We ran r2SCAN on HSE06 geometries on an Al substitutional on Zr complexed with a N substitutional on O in m-zirconia (charge +1, spin 1/2, on the O site with 3 Zr at a mean 2.09 Å, about C1 symmetry, nucleus: Zr with 7 O at 2.01 to 2.36 Å, 3.28 Å from the atom with the most spin) (remark: this charge is never the stable one; the isotropic part is numerically unsure by about 3 MHz; the isotropic part lacks core polarization; in a test radical the isotropic part was over 25% off the all-electron value) and found that its ⁹¹Zr Fermi contact term A_iso is -8.72 MHz.
When a N substitutional on O complexed with a Sc substitutional on Hf in HZO (Pc) (polar orthorhombic phase, Hf and Zr in alternate (001) planes, charge +1, spin 1/2, on the O site with 2 Hf and 1 Zr at a mean 2.11 Å, about C1 symmetry, nucleus: Zr with 7 O at 2.04 to 2.44 Å, 3.25 Å from the atom with the most spin) is calculated with PBEsol on HSE06 geometries (remark: the isotropic part is numerically unsure by about 3 MHz; the isotropic part lacks core polarization), the ⁹¹Zr Fermi contact term A_iso is -15.2 MHz.